Calculated properties

According to DFT (PBEsol), NbTeF2 in P4/mmm, no. 123 ((001) plane strained biaxially by +3.6%, remaining dimensions unchanged) has a mean NN distance of 2.243 Å, a smallest first-neighbour distance of niobium of 2.095 Å and a maximum distance from Nb to its first-shell neighbors of 2.095 Å.
At the DFT (PBE) level, LuYCo4 in F-43m, no. 216 (uniaxial strain ∥ [110]: +2%, transverse dimensions constant) shows a mean NN distance of 2.656 Å, a smallest first-neighbour distance of yttrium of 2.945 Å and a maximum distance from Y to its first-shell neighbors of 3.111 Å.
According to DFT (PBE), HfMoO5 in I4mm (on the lattice of WMoO5) has a mean NN distance of 1.822 Å and a mean distance between the hafnium site and the 5 closest atoms of 1.976 Å.
At the r2SCAN meta-GGA level, BaCaRu2O6 in I-42m, no. 121 (at the lattice parameters of SrCaRu2O6) shows a mean NN distance of 2.086 Å and a mean distance between the barium site and the 8 closest atoms of 2.684 Å.
According to DFT (PBEsol), a sheet of Ga3Sb2N has a mean NN distance of 2.079 Å, a vertical distance between the top and bottom atoms of 0.000 Å, a unit cell dimension a of 6.870 Å and a mean distance between the antimony site and the 3 closest atoms of 2.540 Å.
According to DFT (PBEsol), SnGe3Si12 in Cm, no. 8 ((100) plane strained biaxially by +2.4%, remaining dimensions unchanged) has a mean NN distance of 2.404 Å, a smallest first-neighbour distance of germanium of 2.407 Å and a maximum distance from Ge to its first-shell neighbors of 2.480 Å.
According to r2SCAN meta-GGA, Ta10Ge3Si3 in Fmm2, no. 42 (uniaxial strain ∥ [100]: +2%, transverse dimensions constant) has a mean NN distance of 2.613 Å, a smallest first-neighbour distance of tantalum of 2.571 Å and a maximum distance from Ta to its first-shell neighbors of 3.210 Å.
At the DFT (PBE) level, HgZrNSb in P3m1, no. 156 (at the lattice parameters of HgTiNSb) shows a mean NN distance of 2.272 Å and a Zr-site bond distance averaged over the first neighbor shell of 1.897 Å.